Calculated properties

## unsupported (010) nanosheet comprising 6 cationic layers of orthorhombic Pca21-Hf0.5Zr0.5O2, polar axis along c, alternating Hf and Zr planes, 1 HCl adsorbed per 27 Å² surface cell on each side
one-shot HSE06 on r²SCAN+rVV10 orbitals and geometries results
remark: not checked against measurements; sensitive to the arrangement of H
ionisation energy change ΔIE from the bare film (bulk band-edge reference, two-face average): 0.54 eV

## unsupported (111) nanosheet comprising 5 cationic layers of orthorhombic Pca21-HfO2, P ∥ c, 1 H2O(ads) per face, 45 Å² cell
one-shot HSE06 on r²SCAN+rVV10 orbitals and geometries results
remark: not checked against measurements; sensitive to the arrangement of H
ionisation energy change ΔIE from the bare film (bulk band-edge reference, two-face average): -0.07 eV

## slab model of the antipolar orthorhombic Pbca ZrO2 (100) surface (free-standing, 6 cation layers), Miller indices referred to a 10.1 × 5.3 × 5.1 Å cell, 1 HCl adsorbed per 27 Å² surface cell on each side
one-shot HSE06 on r²SCAN+rVV10 orbitals and geometries results
remark: not checked against measurements; sensitive to the arrangement of H
ionisation energy change ΔIE from the bare film (bulk band-edge reference, two-face average): 0.63 eV